The etch step (*O)2SiF2 + HF(g) → (*O)SiF3 + *OH (HF breaking the Si-O back bond; once the site has reacted with 1 HF) on α-quartz SiO2(10-10) with 7.6 vicinal silanols per nm² (1.31 nm² cell) was studied in HSE06-D3(BJ)//r2SCAN+rVV10 (remark: r2SCAN+rVV10 missed its lab check on barriers), where its activation barrier (from the adsorbed state) equals 1.65 eV, its transition-state energy (relative to the separated reactants) equals 0.95 eV and its reverse barrier equals 1.17 eV.